Simulation summary

NaPbVF6 (P-31c, no. 163) by r²SCAN+U -> electric field gradient (EFG) Vzz at vanadium nuclei 8.72 ×10²¹ V/m², asymmetry parameter η of the V EFG tensor 0.00, magnitude of CQ(V) 11.0 MHz, highest ν_NQR(V) 2.35 MHz, electric field gradient (EFG) Vzz at fluorine nuclei 6.48 ×10²¹ V/m², asymmetry parameter η of the F EFG tensor 0.29
Cr3CoB3 (Cmcm, no. 63) by DFT-r2SCAN -> electric field gradient (EFG) Vzz at cobalt nuclei 0.84 ×10²¹ V/m², asymmetry parameter η of the Co EFG tensor 0.67, magnitude of CQ(Co) 8.49 MHz, highest ν_NQR(Co) 1.73 MHz
Ca5Rh2Bi (I4/mcm, no. 140) by DFT-r2SCAN -> electric field gradient (EFG) Vzz at rhodium nuclei -2.99 ×10²¹ V/m², asymmetry parameter η of the Rh EFG tensor 0.78, electric field gradient (EFG) Vzz at bismuth nuclei 3.26 ×10²¹ V/m², asymmetry parameter η of the Bi EFG tensor 0.00, magnitude of CQ(Bi) 33.3 MHz, highest ν_NQR(Bi) 5.55 MHz
La7ReCl12 (R-3, no. 148) by r²SCAN+rVV10 -> electric field gradient (EFG) Vzz at rhenium nuclei -11.5 ×10²¹ V/m², asymmetry parameter η of the Re EFG tensor 0.00, magnitude of CQ(Re) 538 MHz, highest ν_NQR(Re) 161 MHz
LaMg5Sn2 (Immm, no. 71) by DFT-r2SCAN -> electric field gradient (EFG) Vzz at lanthanum nuclei 9.71 ×10²¹ V/m², asymmetry parameter η of the La EFG tensor 0.01, magnitude of CQ(La) 48.4 MHz, highest ν_NQR(La) 10.4 MHz, electric field gradient (EFG) Vzz at tin nuclei 6.38 ×10²¹ V/m², asymmetry parameter η of the Sn EFG tensor 0.46
AcBi2O4At (P4/mmm, no. 123) by DFT-r2SCAN -> electric field gradient (EFG) Vzz at bismuth nuclei -14.4 ×10²¹ V/m², asymmetry parameter η of the Bi EFG tensor 0.00, magnitude of CQ(Bi) 147 MHz, highest ν_NQR(Bi) 24.5 MHz, electric field gradient (EFG) Vzz at actinium nuclei -34.5 ×10²¹ V/m², asymmetry parameter η of the Ac EFG tensor 0.00
Ni2Rh9Cu (P4/mmm) by DFT-r2SCAN -> electric field gradient (EFG) Vzz at nickel nuclei 0.43 ×10²¹ V/m², asymmetry parameter η of the Ni EFG tensor 0.00, magnitude of CQ(Ni) 1.68 MHz, highest ν_NQR(Ni) 0.841 MHz, electric field gradient (EFG) Vzz at copper nuclei 0.10 ×10²¹ V/m², asymmetry parameter η of the Cu EFG tensor 0.00
CaMg4Au2 (P42/mnm, no. 136) by DFT-r2SCAN -> electric field gradient (EFG) Vzz at calcium nuclei 0.55 ×10²¹ V/m², asymmetry parameter η of the Ca EFG tensor 0.06, magnitude of CQ(Ca) 0.547 MHz, highest ν_NQR(Ca) 0.117 MHz, electric field gradient (EFG) Vzz at magnesium nuclei 1.20 ×10²¹ V/m², asymmetry parameter η of the Mg EFG tensor 0.54
C8H14N2O9Sr (C2/c, no. 15) by r²SCAN+rVV10 -> electric field gradient (EFG) Vzz at strontium nuclei 5.01 ×10²¹ V/m², asymmetry parameter η of the Sr EFG tensor 0.75, magnitude of CQ(Sr) 36.9 MHz, highest ν_NQR(Sr) 5.87 MHz, electric field gradient (EFG) Vzz at nitrogen nuclei -8.41 ×10²¹ V/m², asymmetry parameter η of the N EFG tensor 0.08
Sr3ScCrO6 (R-3c, no. 167) by r²SCAN+U -> electric field gradient (EFG) Vzz at oxygen nuclei 2.44 ×10²¹ V/m², asymmetry parameter η of the O EFG tensor 0.36, magnitude of CQ(O) 1.51 MHz, highest ν_NQR(O) 0.442 MHz
Hf4N (Pm-3m, no. 221) by DFT-r2SCAN -> electric field gradient (EFG) Vzz at nitrogen nuclei 0.00 ×10²¹ V/m²
Fr2NiO2 (I4/mmm, no. 139) by r²SCAN+U+rVV10 -> electric field gradient (EFG) Vzz at francium nuclei 15.7 ×10²¹ V/m², asymmetry parameter η of the Fr EFG tensor 0.01, electric field gradient (EFG) Vzz at nickel nuclei 0.28 ×10²¹ V/m², asymmetry parameter η of the Ni EFG tensor 0.01, magnitude of CQ(Ni) 1.09 MHz, highest ν_NQR(Ni) 0.547 MHz
MgNiRh2C (P4/mmm, no. 123) by DFT-r2SCAN -> electric field gradient (EFG) Vzz at magnesium nuclei -0.62 ×10²¹ V/m², asymmetry parameter η of the Mg EFG tensor 0.00, magnitude of CQ(Mg) 3.00 MHz, highest ν_NQR(Mg) 0.900 MHz, electric field gradient (EFG) Vzz at nickel nuclei 5.79 ×10²¹ V/m², asymmetry parameter η of the Ni EFG tensor 0.00
LiCdPO4 (Pna21, no. 33) by DFT-r2SCAN -> electric field gradient (EFG) Vzz at lithium nuclei 0.051 ×10²¹ V/m², asymmetry parameter η of the Li EFG tensor 0.82, magnitude of CQ(Li) 0.049 MHz, highest ν_NQR(Li) 0.027 MHz, electric field gradient (EFG) Vzz at cadmium nuclei 6.80 ×10²¹ V/m², asymmetry parameter η of the Cd EFG tensor 0.42
La2Rh4Sb3 (Cmce, no. 64) by DFT-r2SCAN -> electric field gradient (EFG) Vzz at lanthanum nuclei 6.80 ×10²¹ V/m², asymmetry parameter η of the La EFG tensor 0.90, magnitude of CQ(La) 33.9 MHz, highest ν_NQR(La) 6.64 MHz
GdHBrF (R-3m, no. 166) by r²SCAN+rVV10 -> electric field gradient (EFG) Vzz at fluorine nuclei 1.47 ×10²¹ V/m², asymmetry parameter η of the F EFG tensor 0.00
Ca2Ag5Zn (Cmcm) by DFT-r2SCAN -> electric field gradient (EFG) Vzz at zinc nuclei 6.42 ×10²¹ V/m², asymmetry parameter η of the Zn EFG tensor 0.17, magnitude of CQ(Zn) 18.9 MHz, highest ν_NQR(Zn) 5.65 MHz
BaZn3Al2 (Cmcm, no. 63) by DFT-r2SCAN -> electric field gradient (EFG) Vzz at barium nuclei -5.74 ×10²¹ V/m², asymmetry parameter η of the Ba EFG tensor 0.85, magnitude of CQ(Ba) 32.8 MHz, highest ν_NQR(Ba) 18.3 MHz, electric field gradient (EFG) Vzz at aluminum nuclei -0.52 ×10²¹ V/m², asymmetry parameter η of the Al EFG tensor 0.89
TiNbCu2Si4 (P4mm) by DFT-r2SCAN -> electric field gradient (EFG) Vzz at titanium nuclei -0.67 ×10²¹ V/m², asymmetry parameter η of the Ti EFG tensor 0.00, magnitude of CQ(Ti) 4.01 MHz, highest ν_NQR(Ti) 0.860 MHz, electric field gradient (EFG) Vzz at niobium nuclei -2.12 ×10²¹ V/m², asymmetry parameter η of the Nb EFG tensor 0.00
Li4SrYb2P4 (Immm, no. 71) by DFT-r2SCAN -> electric field gradient (EFG) Vzz at lithium nuclei 0.06 ×10²¹ V/m², asymmetry parameter η of the Li EFG tensor 0.28, magnitude of CQ(Li) 0.058 MHz, highest ν_NQR(Li) 0.029 MHz, electric field gradient (EFG) Vzz at strontium nuclei 5.29 ×10²¹ V/m², asymmetry parameter η of the Sr EFG tensor 0.53
Y2Ir2Zn3 (C2/m, no. 12) by DFT-r2SCAN -> electric field gradient (EFG) Vzz at yttrium nuclei -6.61 ×10²¹ V/m², asymmetry parameter η of the Y EFG tensor 0.34
NaCa3RuO6 (R-3c, no. 167) by DFT-r2SCAN -> electric field gradient (EFG) Vzz at oxygen nuclei 5.86 ×10²¹ V/m², asymmetry parameter η of the O EFG tensor 0.13, magnitude of CQ(O) 3.62 MHz, highest ν_NQR(O) 1.08 MHz
K3NaPa2Te6 (C2/m) by r²SCAN+rVV10 -> electric field gradient (EFG) Vzz at sodium nuclei 0.148 ×10²¹ V/m², asymmetry parameter η of the Na EFG tensor 0.31, magnitude of CQ(Na) 0.373 MHz, highest ν_NQR(Na) 0.190 MHz
HfRh4Zn2Ga (P4/mmm, no. 123) by DFT-r2SCAN -> electric field gradient (EFG) Vzz at hafnium nuclei 0.75 ×10²¹ V/m², asymmetry parameter η of the Hf EFG tensor 0.00, magnitude of CQ(Hf) 61.1 MHz, highest ν_NQR(Hf) 13.1 MHz, electric field gradient (EFG) Vzz at rhodium nuclei -2.22 ×10²¹ V/m², asymmetry parameter η of the Rh EFG tensor 0.10
YRhP (P-6m2, no. 187) by DFT-r2SCAN -> electric field gradient (EFG) Vzz at yttrium nuclei -1.85 ×10²¹ V/m², asymmetry parameter η of the Y EFG tensor 0.00, electric field gradient (EFG) Vzz at rhodium nuclei 10.8 ×10²¹ V/m², asymmetry parameter η of the Rh EFG tensor 0.00, electric field gradient (EFG) Vzz at phosphorus nuclei -0.22 ×10²¹ V/m², asymmetry parameter η of the P EFG tensor 0.00
Ag2CdSiTe3Se (Cm) by r²SCAN+rVV10 -> electric field gradient (EFG) Vzz at silver nuclei -3.45 ×10²¹ V/m², asymmetry parameter η of the Ag EFG tensor 0.37, electric field gradient (EFG) Vzz at cadmium nuclei 6.73 ×10²¹ V/m², asymmetry parameter η of the Cd EFG tensor 0.24, electric field gradient (EFG) Vzz at silicon nuclei 0.21 ×10²¹ V/m², asymmetry parameter η of the Si EFG tensor 0.56
Sr3Au2Sn (P4/mmm, no. 123) by DFT-r2SCAN -> electric field gradient (EFG) Vzz at tin nuclei -19.6 ×10²¹ V/m², asymmetry parameter η of the Sn EFG tensor 0.00
TaCr2B6 (P6/mmm, no. 191) by DFT-r2SCAN -> electric field gradient (EFG) Vzz at tantalum nuclei 9.09 ×10²¹ V/m², asymmetry parameter η of the Ta EFG tensor 0.00, magnitude of CQ(Ta) 697 MHz, highest ν_NQR(Ta) 149 MHz, electric field gradient (EFG) Vzz at chromium nuclei 1.58 ×10²¹ V/m², asymmetry parameter η of the Cr EFG tensor 0.00
Ca3Sn2O7 (Cmc21) by DFT-r2SCAN -> electric field gradient (EFG) Vzz at tin nuclei -5.53 ×10²¹ V/m², asymmetry parameter η of the Sn EFG tensor 0.07
ScAgAl (P-6m2, no. 187) by DFT-r2SCAN -> electric field gradient (EFG) Vzz at aluminum nuclei 2.90 ×10²¹ V/m², asymmetry parameter η of the Al EFG tensor 0.00, magnitude of CQ(Al) 10.3 MHz, highest ν_NQR(Al) 3.08 MHz
LaCoNiGe2 (I-4m2, no. 119) by DFT-r2SCAN -> electric field gradient (EFG) Vzz at germanium nuclei 9.65 ×10²¹ V/m², asymmetry parameter η of the Ge EFG tensor 0.01, magnitude of CQ(Ge) 45.8 MHz, highest ν_NQR(Ge) 7.63 MHz
La2Pt4In5 (Fmmm, no. 69) by DFT-r2SCAN -> electric field gradient (EFG) Vzz at lanthanum nuclei 15.0 ×10²¹ V/m², asymmetry parameter η of the La EFG tensor 0.62, magnitude of CQ(La) 74.9 MHz, highest ν_NQR(La) 15.4 MHz